Relaxed structures from a DFT study of a P vacancy near the interface of Al2O3 on In-terminated InP(001)

They can include metastable forms and reference structures, such as a clean host or a free molecule. Learned potentials proposed many of the starting structures, and made any amorphous part.

A periodic cell (Al116H4In112O196P95, charge -3), relaxed in HSE06:
523
Lattice="11.8136 11.8136 0 -11.8136 11.8136 0 0.3338 0.4991 31.6408" pbc="T T T"
In -5.415 5.692 0.02
In -5.315 17.625 0.007
O -3.925 10.817 0.126
In -11.323 11.936 0.11
In 0.458 11.972 0.107
H 4.308 13.505 0.065
In -2.84 3.081 0.197
In -0.329 6.358 0.182
O 7.735 10.926 0.165
In 2.769 3.385 0.273
In 5.798 12.105 0.328
In -2.41 15.307 0.258
In 2.778 14.836 0.441
In -0.969 18.281 0.352
In -5.656 11.959 0.469
In -8.89 9.077 1.008
In 2.948 9.148 1.02
In -2.913 9.214 0.954
In 8.799 9.355 0.968
P 4.512 16.476 1.539
P 4.552 4.789 1.571
P -1.51 4.678 1.711
P 7.427 13.573 1.715
P -4.296 13.719 1.658
P 1.564 1.733 1.823
P -4.529 7.461 1.789
P 1.31 19.22 1.788
P 1.367 7.45 1.853
P -1.211 10.757 1.906
P 10.644 10.791 1.909
P -4.317 19.201 1.875
P -7.241 10.656 1.992
P 1.333 13.492 2.007
P 4.59 10.647 2.069
In -2.299 17.722 3.032
In -5.81 15.113 3.14
In -0.417 15.247 3.097
In 0.03 3.209 3.191
In 3.083 6.086 3.205
In 8.969 12.139 3.223
In -2.888 12.188 3.192
In 5.929 15.063 3.151
In 2.97 17.872 3.171
In -2.974 6.091 3.269
In 6.034 8.935 3.309
In 0.042 9.12 3.339
In 0.12 20.923 3.32
In -5.873 9.009 3.363
In 2.937 12.118 3.387
In -8.77 12.171 3.364
P -4.238 16.545 4.604
P 1.557 4.643 4.695
P -1.46 7.581 4.736
P -4.324 10.57 4.682
P 7.509 10.561 4.686
P -7.235 13.639 4.741
P 4.531 13.58 4.74
P 1.502 16.385 4.651
P -1.43 1.797 4.765
P -4.432 4.642 4.763
P -7.41 7.55 4.751
P 4.461 7.579 4.778
P 1.556 10.529 4.843
P -10.213 10.611 4.788
P -1.453 13.539 4.802
P -1.364 19.452 4.767
In 6.063 6.102 6.118
In 6.001 12.033 6.144
In 0.142 17.945 6.149
In 0.061 0.269 6.183
In -2.922 3.212 6.236
In 3.037 3.211 6.206
In -5.886 6.136 6.221
In 0.079 6.13 6.166
In -8.793 9.097 6.24
In -2.9 9.104 6.195
In 8.959 9.1 6.188
In -5.805 12.058 6.158
In 0.026 12.052 6.202
In -2.943 15.025 6.177
In 2.99 15.021 6.172
In 3.038 9.071 6.266
P -1.399 16.492 7.649
P 1.549 1.733 7.686
P -1.41 4.683 7.691
P 4.533 4.688 7.664
P -4.387 7.628 7.683
P 1.529 7.594 7.707
P 7.456 7.629 7.664
P -7.292 10.592 7.679
P -1.425 10.552 7.705
P 4.526 10.585 7.691
P 10.412 10.597 7.684
P -4.372 13.526 7.704
P 1.54 13.522 7.679
P 7.439 13.508 7.699
P 4.47 16.466 7.705
P 1.55 19.432 7.713
In 3.043 6.13 9.136
In -2.892 6.164 9.142
In 5.987 9.09 9.143
In -8.793 12.055 9.139
In 3.015 12.053 9.136
In -5.848 15.008 9.145
In 0.052 15.009 9.121
In 5.962 15 9.148
In -2.861 17.968 9.11
In 0.056 20.916 9.141
In 0.065 3.197 9.152
In -5.846 9.108 9.158
In 0.047 9.081 9.156
In -2.889 12.049 9.151
In 8.937 12.05 9.158
In 3.021 17.956 9.163
P -1.401 1.714 10.649
P -4.364 4.68 10.626
P 1.534 4.691 10.633
P -7.305 7.605 10.649
P 4.511 7.602 10.635
P -10.293 10.59 10.63
P -4.363 10.571 10.648
P 1.519 10.579 10.626
P 7.457 10.566 10.64
P -7.331 13.541 10.636
P -1.401 13.523 10.637
P 4.483 13.532 10.638
P -4.352 16.504 10.612
P 1.515 16.498 10.633
P -1.406 19.433 10.641
P -1.414 7.607 10.66
In 2.98 9.063 12.044
In -2.873 3.22 12.082
In 2.998 3.208 12.082
In -5.817 6.147 12.13
In 0.064 6.14 12.138
In 6.004 6.145 12.118
In -2.9 9.081 12.108
In 8.922 9.078 12.101
In 0.053 12.043 12.13
In 11.87 12.046 12.14
In -5.826 12.082 12.085
In 5.993 12.075 12.082
In -2.873 15.032 12.068
In 2.992 15.023 12.074
In 0.057 17.961 12.13
In 2.975 20.882 12.051
P 4.471 10.546 13.467
P -7.345 10.551 13.471
P 1.51 1.78 13.591
P -1.406 4.65 13.627
P 4.495 4.657 13.574
P -4.313 7.587 13.643
P 1.528 7.642 13.621
P 7.503 7.588 13.637
P -1.457 10.557 13.607
P 10.358 10.556 13.609
P -4.347 13.586 13.556
P 1.508 13.592 13.583
P 7.466 13.581 13.559
P -1.411 16.467 13.619
P 4.487 16.467 13.575
P 1.524 19.457 13.621
In 5.988 9.166 14.949
In -8.775 12.06 14.906
In 3.038 12.06 14.898
In 3.009 6.114 15.033
In -5.828 9.169 14.951
In -2.904 12.105 15.043
In 8.913 12.104 15.046
In 3.004 17.928 15.033
In -0.039 9.039 15.101
In -5.863 14.993 15.057
In 0.03 15.014 15.148
In 5.947 14.99 15.055
In -0.038 20.853 15.105
In 0.033 3.196 15.158
In -2.85 6.082 15.16
In -2.85 17.895 15.157
P 4.609 7.585 16.432
P 1.41 10.749 16.37
P -7.169 13.29 16.448
P 4.642 13.289 16.446
P 4.606 19.398 16.432
P 1.411 22.562 16.377
P -4.546 10.773 16.455
P 7.271 10.77 16.455
P 1.565 4.699 16.588
P -1.42 13.472 16.628
P 10.4 13.465 16.634
P -4.384 16.397 16.628
P 7.428 16.395 16.626
P 1.561 16.511 16.587
P -1.315 7.458 16.727
P -1.314 19.271 16.729
In 2.957 9.11 17.431
In 2.961 20.924 17.438
In -3.014 9.113 17.515
In 8.804 9.114 17.522
In -8.775 14.744 17.653
In 3.033 14.741 17.651
In -5.505 6.427 17.959
In 6.312 6.43 17.962
In -2.995 14.788 18.148
In 8.824 14.79 18.143
In 0.306 0.447 18.167
In 0.3 12.266 18.152
O 1.486 7.945 18.358
In 6.039 12.154 18.448
O 1.491 19.759 18.363
In 0.476 6.158 18.458
In -5.783 12.156 18.455
In 0.479 17.974 18.461
O -4.529 8.103 18.583
O 7.288 8.104 18.588
O 1.493 2.03 18.776
O 1.488 13.842 18.779
O -4.064 13.211 19.138
O 7.759 13.211 19.133
O -7.408 15.118 19.162
O 4.4 15.126 19.159
H -2.227 4.033 19.276
O -9.122 10.122 19.305
O 2.688 10.123 19.296
O -3.2 10.218 19.336
O 8.619 10.221 19.341
H -2.232 15.843 19.282
O 3.332 5.966 19.677
Al 1.31 8.994 19.742
O 4.309 12.482 19.742
O 3.327 17.787 19.684
Al 1.315 20.806 19.749
O -6.184 10.247 19.807
O 5.631 10.245 19.807
O -7.509 12.479 19.759
O 0.66 4.58 19.906
Al -4.686 9.282 19.907
Al 7.132 9.283 19.913
O 0.655 16.394 19.907
Al 4.554 4.806 20.01
O -0.392 9.339 20.002
Al 4.548 16.625 20.011
O -5.786 17.625 19.957
O 6.021 17.63 19.957
O -0.385 21.154 20.005
O -0.321 11.786 20.061
O 11.507 11.785 20.079
Al 1.092 2.906 20.241
Al 1.085 14.72 20.244
Al -1.737 10.636 20.315
Al 10.087 10.637 20.322
Al -7.846 10.831 20.329
Al 3.968 10.834 20.315
O -0.129 6.921 20.61
O -0.121 18.738 20.61
Al 4.35 14.035 20.739
Al -7.464 14.029 20.752
Al 7.934 13.224 20.945
O -0.432 2.451 21.008
Al -3.89 13.221 20.953
O -0.444 14.268 21.01
O 2.235 8.31 21.094
O -5.598 13.982 21.116
O 6.221 13.99 21.106
O 2.237 20.127 21.107
O 2.561 2.911 21.233
Al 3.036 6.782 21.151
O 2.556 14.732 21.234
Al 3.035 18.599 21.161
O -2.329 12.242 21.317
O 9.496 12.243 21.325
Al 0.387 5.476 21.393
O -4.698 8.213 21.366
O 7.122 8.206 21.369
Al 0.387 17.292 21.395
Al -5.665 6.7 21.535
Al 6.157 6.691 21.537
Al -0.88 8.316 21.489
Al -0.869 20.13 21.494
O -2.287 9.506 21.575
O -7.104 15.808 21.592
O 4.707 15.811 21.592
O -2.279 21.313 21.573
O -3.318 14.856 21.691
O 8.502 14.858 21.685
Al -0.484 12.59 21.773
Al 11.339 12.595 21.799
O -8.664 10.633 21.989
O 3.14 10.637 21.97
Al -1.591 3.234 22.136
O 2.052 5.624 22.13
O 4.495 6.879 22.13
O -4.548 11.948 22.135
O 7.271 11.948 22.114
Al -1.597 15.057 22.144
Al -5.157 15.463 22.126
Al 6.656 15.473 22.121
O 2.049 17.441 22.132
O 4.493 18.704 22.141
O -7.57 12.958 22.346
O 4.248 12.959 22.316
O -0.946 4.87 22.399
O -0.944 16.691 22.404
O 1.193 12.708 22.524
O -4.935 17.227 22.544
O 6.868 17.237 22.543
Al 3.013 4.056 22.6
O -1.994 7.364 22.623
Al 2.119 9.241 22.62
O -10.61 12.701 22.553
Al 3.008 15.877 22.602
O -1.972 19.177 22.636
Al 2.123 21.055 22.634
Al -3.385 8.545 22.665
O 0.302 9.023 22.669
Al -3.371 20.348 22.661
O 0.308 20.843 22.678
Al -5.898 12.859 22.826
Al 5.921 12.868 22.794
Al -2.899 11.506 23.003
Al 8.912 11.504 23.001
Al -8.996 12.118 23.006
Al 2.812 12.132 22.966
O -1.003 11.428 23.159
O 10.809 11.427 23.181
O -0.889 2.275 23.448
O -0.893 14.116 23.463
O -5.352 14.459 23.566
O 6.463 14.465 23.555
Al -1.636 6.003 23.653
Al -1.617 17.818 23.676
O 1.553 3.705 23.763
O 2.841 8.081 23.77
O -3.322 9.961 23.831
O 8.498 9.954 23.821
O 1.557 15.525 23.774
O 2.837 19.9 23.793
O 4.094 4.725 23.877
Al 0.969 13.837 23.942
O 4.086 16.555 23.879
Al 0.983 2.017 23.965
Al 3.761 6.537 23.98
O -4.264 7.691 24.003
Al -0.091 10.196 23.961
Al 3.756 18.363 24.005
O -4.235 19.483 24.004
Al -0.089 22.005 23.976
Al -4.66 6.005 24.249
O 1.734 10.302 24.218
O -3.02 12.9 24.154
O 8.78 12.899 24.154
Al -4.63 17.797 24.248
O 1.74 22.123 24.232
O -2.959 5.182 24.444
O 6.11 12.223 24.54
O -9.071 13.029 24.549
O 2.741 13.036 24.505
O -2.935 16.977 24.457
O -0.168 6.335 24.6
O -5.694 12.224 24.589
O -0.153 18.14 24.634
O 5.261 6.827 24.849
Al -4.522 13.531 24.792
Al 7.274 13.529 24.79
Al 1.116 5.086 24.871
Al 1.133 16.893 24.906
O 5.255 18.654 24.878
Al -1.59 13.472 25.142
Al 10.221 13.463 25.127
Al 2.336 8.94 25.238
Al -3.705 8.948 25.276
Al 8.129 8.935 25.264
Al 2.343 20.764 25.262
O 0.194 1.426 25.421
O 2.549 5.944 25.369
O -0.885 9.546 25.384
O 0.196 13.201 25.388
Al -6.835 16.372 25.406
Al 4.959 16.373 25.409
O -5.093 16.565 25.425
O 6.703 16.568 25.415
O 2.558 17.763 25.408
O -0.866 21.362 25.409
O 6.304 9.544 25.525
O -5.51 9.561 25.588
O -2.437 7.578 25.754
O -2.409 19.383 25.767
Al -3.373 4.133 25.913
Al -0.52 7.752 25.879
Al -0.504 19.551 25.919
O -1.662 3.338 25.985
Al 5.345 8.161 26.034
Al 6.046 11.22 26.01
Al 3.657 13.195 26.022
O -1.633 15.145 26.04
Al -3.348 15.947 25.954
Al -6.464 8.164 26.083
Al -5.768 11.243 26.083
Al -8.168 13.212 26.081
O -7.258 14.782 26.139
O 4.564 14.765 26.115
O -4.009 14.301 26.216
O 7.778 14.307 26.218
O 3.665 8.722 26.344
O 1.177 8.3 26.368
O 1.188 20.114 26.393
O 3.669 20.561 26.373
O 0.987 4.274 26.45
O -2.127 12.283 26.51
O 9.685 12.29 26.505
O 1.01 16.077 26.479
O -7.278 11.828 26.744
O 4.529 11.792 26.662
O 8.519 9.752 26.831
O -3.28 9.73 26.866
Al -1.598 10.515 26.864
Al 10.217 10.526 26.865
Al 0.706 0.982 27.011
O 4.44 5.332 27.007
Al 0.721 12.754 26.965
O 4.437 17.121 27.029
Al 2.568 5.077 27.147
O -0.784 6.531 27.21
O 6.482 7.489 27.241
O 0.219 11.137 27.186
Al 2.55 16.894 27.216
O 0.219 22.991 27.23
Al -0.45 3.599 27.258
Al -2.549 6.654 27.251
O -5.302 7.44 27.253
O 6.901 12.076 27.346
O 2.361 13.215 27.258
O -9.467 13.255 27.315
Al -0.41 15.403 27.314
O -0.768 18.345 27.271
Al -2.536 18.478 27.281
O -3.237 5.063 27.446
O -4.908 12.094 27.426
O -3.233 16.893 27.474
Al -3.424 13.128 27.628
Al 8.37 13.104 27.604
Al 2.553 8.067 27.744
Al 2.53 19.892 27.775
Al 4.767 15.417 27.891
Al -7.05 15.472 27.91
O -0.326 2.001 28.046
O -0.255 13.776 28.039
O 1.869 6.418 28.093
Al -4.195 8.888 28.248
Al 7.543 8.944 28.195
O 1.837 18.245 28.17
Al 5.51 6.356 28.291
Al 5.501 18.127 28.279
O 3.022 3.794 28.365
O -1.048 9.406 28.368
O 3.042 15.564 28.372
O -1.073 21.289 28.372
O 4.093 7.538 28.545
O 5.925 9.756 28.515
Al 5.358 12.058 28.483
O 4.105 19.347 28.529
Al 0.223 6.141 28.572
O -5.776 9.67 28.608
Al -6.447 12.185 28.57
O 4.859 13.826 28.592
O -6.972 13.898 28.633
O -3.079 19.386 28.621
O -3.024 7.494 28.666
Al 0.389 10.311 28.71
O -3.364 14.53 28.727
O 8.489 14.512 28.725
O 6.096 16.422 28.656
O -5.724 16.473 28.657
Al 0.183 17.963 28.701
O -0.168 4.436 28.831
O 1.962 9.48 28.845
Al 0.355 22.196 28.777
Al 3.077 13.621 28.884
Al 7.828 16.078 28.926
O -0.081 16.209 28.899
O 1.945 21.347 28.861
Al -8.788 13.739 28.956
Al -3.993 16.102 28.982
O -2.587 12.178 29.073
O 9.17 12.183 29.083
O 3.659 11.851 29.236
O -8.151 11.946 29.334
Al -1.059 12.962 29.433
Al 10.643 13.057 29.442
Al 5.103 8.598 29.54
Al -6.689 8.546 29.563
Al -1.934 20.335 29.626
Al -1.846 8.428 29.669
O -3.358 9.592 29.716
O 8.324 9.646 29.674
O -0.365 7.139 29.815
O -5.757 7.077 29.942
O 6.079 7.172 29.925
O 0.045 11.617 29.855
O -0.575 18.933 29.883
O -0.044 23.54 29.902
Al -8.826 10.51 29.979
Al 2.951 10.49 29.98
Al -3.767 11.253 30.017
O -5.371 12.052 30.044
O 6.386 12.055 29.975
O 1.688 2.146 30.137
Al 7.984 11.297 30.062
Al 0.552 3.506 30.203
O 1.948 13.892 30.208
Al 0.724 15.22 30.216
O -3.732 4.828 30.632
O -3.749 16.741 30.633
O -0.943 2.522 30.732
O -7.687 9.366 30.7
O 4.113 9.374 30.714
O -0.646 14.102 30.736
H -7.611 14.892 30.829
O 1.268 4.756 31.211
O 1.498 16.351 31.268
O -1.521 20.633 31.311
O -1.496 8.459 31.42
O -9.704 10.861 31.445
O 2.111 10.882 31.458
